According to HISS, HfZr$_{5}$Rh$_{4}$Cu$_{2}$ [I4mm] (+4.5% biaxial strain in the (110) plane, other dimensions held) has a theoretical band-gap energy of 0.00 eV.
According to DFT-HSE06, Sr$_{3}$CaBr$_{8}$ [I4/mmm] has a theoretical band-gap energy of 5.19 eV.
According to DFT (LDA), SnSi$_{3}$ [R3m] (on the lattice of GeSi3) has a density of states within about 0.2 eV of the Fermi energy of 0.101 states/eV per atom.
According to MACE-MPA-0 (machine-learned potential), In2MnCdF6 [Fm-3m] (remark: not the ground state) has a volume per atom of 17.3 A^3/atom.
At the DFT-HSE06 level, RbC [Immm] shows a mass per unit volume of 2.643 g cm⁻³, a mean NN distance of 2.213 Å, a lattice constant a of 5.040 Å, a lattice parameter b of 6.284 Å, a lattice parameter c of 7.732 Å and a mean bond length between the Rb site and its 6 nearest neighbours of 3.216 Å.
According to PET-OMat-S (machine-learned potential), SrIrO$_{3}$ [Imma] has a softest optical mode frequency at q = 0 (negative if unstable) of 80.64 cm-1.
At the r²SCAN0 level, CsNO3 [Pmmn] (-1% biaxial strain in the (100) plane) shows a theoretical band-gap energy of 6.35 eV.
At the PET-OMat-S (machine-learned potential) level, C49 TiSi$_{2}$ [Cmcm] (+1.5% uniaxial strain along [001]) shows a softest optical mode frequency at q = 0 (negative if unstable) of 181.9 cm-1.
According to r²SCAN+rVV10, BaIr2Ni [R3m] has a volume per atom of 22.2 A^3/atom.
At the DFT-r2SCAN level, LaAg$_{2}$Al$_{2}$ [I4/mmm] shows a density of states within about 0.2 eV of the Fermi energy of 0.558 states/eV per atom, a Drude plasma energy ħω_p averaged over directions of 5.332 eV, a Drude plasma frequency for light polarized in the basal plane of 4.968 eV, a c-axis unscreened plasma energy of 5.996 eV, a ρ × λ (directional average) of 12.30 10⁻¹⁶ Ω m² and an in-plane ρ$_{0}$ × λ (⊥ c) of 14.13 10⁻¹⁶ Ω m².
At the MS2 level, MgHgS$_{2}$ [I4$_{1}$/amd] (remark: doubtful: it includes the strain energy of another functional's geometry) shows a heat of formation of -0.76 eV atom⁻¹.
At the DFT-r2SCAN level, TiMo$_{2}$TaSi$_{4}$ [Pmm2] (+1.5% uniaxial strain along [010]) shows a first-shell Si bond distance (max.) of 3.091 Å and a ⟨ε$_{⊥}$⟩ of -0.549 %.
At the DFT-HSE06 level, Na$_{4}$AuCl$_{3}$ [Pm$\bar{3}$m] shows a mass per unit volume of 3.372 g cm⁻³, a mean NN distance of 2.898 Å, a lattice constant a of 5.796 Å and a mean bond length between the Na site and its 6 nearest neighbours of 2.898 Å.
According to PET-MAD-S 1.6 (machine-learned potential), SnSi5N8 [Pm] has a G$_{H}$ of 95.11 GPa, a Young's modulus E in the Hill approximation of 244.6 GPa, a highest zone-center phonon frequency of the computed cell of 1096 cm-1, an excess enthalpy over a mechanical mixture of P63/m Si$_{3}$N$_{4}$ and P63/m Sn$_{3}$N$_{4}$ of 93.40 meV/atom, a Poisson's ratio (Voigt–Reuss–Hill average) of 0.286 and an empirically predicted hardness H$_{V}$ of 14.36 GPa.
According to DFT-PBEsol, MgB2C2 [Pnnm] (at 15 GPa) (remark: without LO-TO splitting) has a highest optical phonon frequency at Γ of 1213 cm-1.
According to DFT-PBEsol, Au$_{2}$Ag$_{3}$ [Immm] has a heat of formation of -0.05 eV atom⁻¹.